optB88-vdW run on orthorhombic Pt3Fe3V2 (space group C222) (remark: doubtful: it includes the strain energy of another functional's geometry) finished: formation energy referenced to the I4/mmm phases of VPt3 and VFe3 = -98.86 meV atom⁻¹